First-principles data

Task: estimate the r²SCAN result for aluminum at the Σ13 (431)[-111] symmetric tilt boundary of body-centered cubic Mo (on the most open Mo site of the GB, 1 solute/1.01 nm²) (remark: this method missed its lab check).
Answer: segregation energy from a substitutional site in bulk Mo (negative if bound) 0.04 eV